Computed values

reaction Ru(C6H6)(chd)* → Ru(cyclo[CCHCHCHCHCH])(chd)* + H* on Ru(0001) precovered with 2.5 CN per nm², 1.59 nm² cell, chd: 1,3-cyclohexadiene; RPBE//rev-vdW-DF2 (remark: the clean surface's cell may differ in width); change in apparent activation energy relative to the clean surface, both measured from the gas phase: -0.01 eV
low-density non-crystalline InGaZnO$_{4}$ (mass density 5.53 g/cm³), O atom (bonded to 1 In, 1 Ga and 2 Zn; 3.26 Å from the defect) at an O vacancy holding one H (charge +1; as H on metal; the missing O was bonded to 1 In and 2 Zn; nearest metals Zn at 1.5 Å, Zn at 1.6 Å, In at 2.5 Å, Ga at 2.9 Å and Zn at 3.4 Å); LAK on r2SCAN geometries (remark: such values missed their lab check; a learned potential made the glass); nuclear quadrupole coupling constant C_Q of ¹⁷O: -3.08 MHz
reaction 2 Co(CO)3(NO)(g) + 9 AlH(CH3)2(g) → Co2Al9(s) + 2 HCN(g) + 8 CO(g) + 19/2 H2(g) + 14 CH3(g); ωB97M-V with measured sublimation enthalpies and rev-vdW-DF2's formation energy of the solid (remark: this method missed its lab check); enthalpy of reaction at 298 K: 18.29 eV
[BF(OH)$_{2}$] (solvent: water), trigonal planar, singlet; B3LYP-D4/C-PCM with no outer waters; r(O–H) for the most positive H: 0.970 angstrom; zero-point energy: 93.6 kJ mol⁻¹; CN of B: 3
gas-phase reaction Hf(MeCp)2Me(OMe) + NH3 → Hf(MeCp)Me(NH2)(OMe) + MeCpH; CCSD(T)//PBE0-D3(BJ) (remark: not checked against measurements; the barrier from the reactants' complex may be much higher); one-step activation enthalpy at 298 K relative to the separated reactants: 136.9 kJ mol⁻¹
isolated Cs⁰–Ta⁰ atom pair, zero of energy at infinitely separated atoms, lowest electronic state obtained; scalar-relativistic PBE0 (remark: not checked against measurements); interaction energy at a separation of 0.9 Å: 491.8 eV; interaction energy at a separation of 1 Å: 316.9 eV; interaction energy at a separation of 1.1 Å: 207.9 eV
PSb$_{3}$Zr$_{5}$ (#193), r²SCAN geometry; LAK + Boltzmann transport with a constant relaxation time (remark: the same calculation in r2SCAN missed its lab check on Hall coefficients for a constant mean free path); low-field Hall coefficient R$_{0}$ for H ∥ a at T = 295 K: -6.14 ×10⁻¹⁰ m³/C; 295 K low-field ordinary Hall coefficient (B along c, electrons negative, holes positive): -14.4 ×10⁻¹⁰ m³/C; orientation-averaged normal Hall coefficient at 295 K (low field, negative for n-type conduction): -8.89 ×10⁻¹⁰ m³/C
corundum (Al$_{2}$O$_{3}$), defect pair of a Ca-on-Al substitution and interstitial H, charge 0, C1 symmetry, atom: the defect's H, with 1 O as neighbours; r2SCAN; largest wavenumber from the one-atom partial Hessian (rest of the lattice frozen): 3320 cm-1; Einstein wavenumber along the intermediate principal axis (all other atoms fixed): 1170 cm-1; lowest principal Einstein frequency of the atom with the rest of the lattice held fixed: 640 cm-1
clean GaN(10-10) with adsorbed CF$_{4}$, molecular adsorbate, areal density 1.01 nm⁻²; r2SCAN+rVV10 (remark: not checked against measurements); ΔE$_{ads}$ (negative means binding): -0.32 eV
step MoBr$_{4}$* + Si* → MoBr$_{3}$* + SiBr* on the Si-terminated (112) facet of the tetragonal phase of MoSi$_{2}$; harmonic transition-state theory on rev-vdW-DF2 (remark: this method missed its lab check on barriers; a lower path, on which other bonds change too, may exist); log10 k$_{fwd}$ (s⁻¹ per site, unit coverages) at 200 °C: 2.3; log10 k$_{fwd}$ (s⁻¹ per site, unit coverages) at 300 °C: 4.1; log10 k$_{fwd}$ (s⁻¹ per site, unit coverages) at 400 °C: 5.3
single Cd atom adsorbed on unsupported monolayer h-BN with an O-substituted B vacancy (3 rim sites occupied by O); r2SCAN+rVV10 (remark: this method missed its lab check); binding energy at the most stable site, relative to the free atom (positive = bound): 0.22 eV; transition-state energy relative to the isolated atom, for passage through the sheet: 4.31 eV; energy at the most stable site relative to bulk Cd: 1.11 eV; transition-state energy for passing through the sheet, relative to bulk Cd: 5.64 eV; energy of the most strongly bound site measured from the adatom state on the pristine sheet: -0.04 eV; energy difference between the penetration transition state and an adatom on the pristine sheet, positive if the transition state is higher: 4.48 eV
substrate-free ZrO$_{2}$ film with a thickness of 5 cation layers, cut parallel to the (111) plane of the polar Pca21 crystal, polar c direction, ε$_{∥}$ = -3% (biaxial), each 43 Å² cell carrying 1 extra OH⁻ on its positive surface and 1 extra H⁺ on its negative surface; r2SCAN+rVV10 (remark: not checked against measurements); surface energy (mean of both faces, relative to the equally strained crystal and free H2O at 0 K): 1.0 J/m²; energy relative to the bulk monoclinic (P21/c) phase without strain and free H2O at 0 K: 378.8 meV per cation; energy of the bulk counterpart under the same strain above the strain-free bulk P21/c phase: 114.3 meV per cation